First-principles data

When the (100) face of lanthanum manganese iron silicide (LaMnFeSi₂) [I4̄m2] (4.0 Å thick film) is calculated with r²SCAN, the average nearest-neighbor distance ⟨dNN⟩ is 2.460 Å, the vertical distance between the film's topmost and bottommost nuclei is 2.909 Å and the minimum interatomic distance is 2.311 Å.
We ran r²SCAN on SC16 gallium arsenide(001) surface (3.5 Å thick film) and found that its average nearest-neighbor distance ⟨dNN⟩ is 2.396 Å, its vertical distance between the film's topmost and bottommost nuclei is 2.212 Å and its minimum interatomic distance is 2.396 Å.
We ran r²SCAN on the (101̄0) face of YCoGa intermetallic [P6̄2m] (6.0 Å thick film) and found that its average nearest-neighbor distance ⟨dNN⟩ is 2.580 Å, its vertical distance between the film's topmost and bottommost nuclei is 4.638 Å and its minimum interatomic distance is 2.484 Å.
We ran r²SCAN on the (101) face of aluminum silicide (Al₄Si) [I4/m] (13.5 Å thick film) and found that its average nearest-neighbor distance ⟨dNN⟩ is 2.711 Å, its vertical distance between the film's topmost and bottommost nuclei is 12.37 Å and its minimum interatomic distance is 2.675 Å.
When the (100) surface of Mg2AgGaS4 [I-42m] (14.2 Å film) is calculated with r²SCAN, the average nearest-neighbor distance ⟨dNN⟩ is 2.321 Å, the vertical distance between the film's topmost and bottommost nuclei is 14.53 Å and the minimum interatomic distance is 2.189 Å.
When the (101̄1) face of RhPt₂Al₄ intermetallic [R3̄m] (10.8 Å thick film) is calculated with r²SCAN, the average nearest-neighbor distance ⟨dNN⟩ is 2.482 Å, the vertical distance between the film's topmost and bottommost nuclei is 9.591 Å and the minimum interatomic distance is 2.433 Å.
We ran r²SCAN on the (001) face of rhodium tungsten oxide (Rh₂WO₆) [P4₂/mnm] (13.5 Å thick film) and found that its average nearest-neighbor distance ⟨dNN⟩ is 1.925 Å, its vertical distance between the film's topmost and bottommost nuclei is 11.92 Å and its minimum interatomic distance is 1.809 Å.
When the (010) face of La₂IrPd intermetallic [Amm2] (7.9 Å thick film) is calculated with r²SCAN, the average nearest-neighbor distance ⟨dNN⟩ is 2.810 Å, the vertical distance between the film's topmost and bottommost nuclei is 6.201 Å and the minimum interatomic distance is 2.577 Å.